Computed values

Formula & Space group & Case & Method & Theoretical bandgap energy [eV] & measured \\
\hline
MgCdHg2Se4 & P-1 & ε_biax = +1.2% in the (010) plane & PBEsol+D3(BJ) & 1.2 & - \\
GaAl4As2Sb3 & I-4m2 & -1.5% (001) biaxial strain, out-of-plane dimension fixed & HSE & 1.6 & - \\
Se & P42/mnm & at 4 GPa & TASK & 0.0 & Se (hexagonal (grey, metallic), P3121) at ambient pressure: band gap 1.79 eV (300 K) \\
Zr3SiP & Cmcm & - & HSE & 0.0 & - \\
Co7Ni2Cu & P3m1 & pressurized to 12 GPa & mBEEF & 0.0 & - \\
Pb2CdSnS4 & Pmm2 & - & DFT-LDA & 0.0 & - \\
SrZn2Sn2 & P21/m & - & LDA (VWN) & 0.0 & - \\
Lu4AuCu2Ga & R-3m & on the lattice of Sc4AuCu2Ga & r2SCAN+SOC & 0.0 & - \\
BaZn2Si & Cmcm & - & HSE & 0.0 & - \\
MgZn5O6 & C222 & ε_biax = -0.8% in the (010) plane & GGA-PBEsol & 1.0 & - \\
Hf4NiP & P4/mcc & - & HSE & 0.0 & - \\
W6NiGa & Pm-3 & ε_biax = +3.6% in the (110) plane & HSE & 0.0 & - \\